Computed values

According to r²SCAN, Ti on Al's site with added H near the interface of amorphous Al2O3 on amorphous InGaZnO4 (1.3 Å into the amorphous Al2O3 from interface 1) (remark: one site in one model; the passivant doesn't stay bonded at the defect; its depth differs with its charge; this method missed its lab check) has an O-H bond length, charge state +2 of 0.979 angstrom, a harmonic-approximation O-H stretch wavenumber ν̃ at q = +2 of 3473 cm⁻¹, an anharmonic O–H stretching frequency, charge state +2 of 3223 cm⁻¹, a harmonic O-D bond-stretching wavenumber, charge state q = +2 of 2528 cm⁻¹ and an anharmonic ν(O-D), q = +2 of 2396 cm⁻¹.

According to r2SCAN on r2SCAN+rVV10 geometries, a C atom (bonded to 3 H, and to Al of the surface) of intact adsorbed InMe3 on bare amorphous Al2O3 (coverage 0.90 per nm²) (remark: one small patch, and a learned potential made the glass; partly dissociated, with a bond stretched by over 18%; at best metastable, as a reacted form is lower) has a ground-state partial charge on C from Bader analysis of -0.68 e, a q_Bader(C) with the core hole (hole charge included) of -1.37 e and a ΔN_Bader of the adsorbate (core-hole state minus ground state, overestimates charge transfer) of 0.14.

According to r2SCAN+rVV10, a C atom (bonded to 3 H and N; one of 6 alike) of intact adsorbed P(NMe2)3 on bare Cu(111) (coverage 1.14 per nm²) has a C-H bond length (min) of 1.09 angstrom, a largest bond length d(C–H) of 1.11 angstrom, a bonded C–N distance of 1.45 angstrom and a vertical distance above the highest heavy atom of the adsorbate-free surface of 2.9 angstrom.

At the CCSD(T)//ωB97X-D3(BJ) level, the gas-phase protolysis SiH(CH3)3 + CH3CH2OH → SiH(CH3)2(OCH2CH3) + CH4 (remark: the same calculation in ωB97M-V missed its lab check on activation energies) shows an activation enthalpy at 298 K relative to the separated reactants on the singlet surface of 175.5 kJ/mol.

According to r2SCAN+rVV10, a near-interface Al-O bond (regular, non-defective) in the Al2O3/InAs(001) stack with the In-terminated substrate (2.4 Å into the amorphous Al2O3 from interface 1, the upper cation-terminated (001) face of InAs against Al2O3, total charge 0, reaction: among the atoms of Al-O + H2, a step that breaks O-Al, O-Al, Al-O, Al-O, Al-O, Al-O and H-H and forms In-H, Al-O, Al-O, O-Al and O-H) (remark: one path at one site in one model; a more direct path may be much lower; HSE06 and r2SCAN have different tops; not checked against measurements) has an energy of the transition state with respect to the neutral site plus free H2 of 1.36 eV.

At the rev-vdW-DF2 level, NH adsorbed on NH-covered Mo(321) (initial coverage 14.4 per nm²) (simulation cell of 1.11 nm² in the surface plane) (remark: this method missed its lab check on clean surfaces; the search may have missed a lower arrangement of the layer) shows an E_f (vs. NH3(g), H2(g)) of -0.44 eV and an adsorption energy difference from the bare surface (positive if weaker) of 0.92 eV.

According to r2SCAN+rVV10 on r2SCAN geometries, interstitially incorporated Y in amorphous LaAlO3 (net charge +3, mean of the cells) (remark: not checked against measurements; a learned potential made the glass) has a ΔE‡ for 10 Å migration from the lowest-energy site of 3.64 eV.

According to HSE06, a Si_Ga-Vac_Ga pair in GaN (total spin moment of 1 μB in the +1 charge state and 2 μB in the 0 charge state) (remark: the spin is unsure; may be a broken-symmetry spin state; the carrier's state changes on the way, so the curve is extrapolated; the carrier changes its orbital on the way; from an extrapolated curve; such barriers missed their lab check, and real ones can be far lower) has a classical barrier for electron capture at charge state +1 (configuration-coordinate diagram) of 1.84 eV.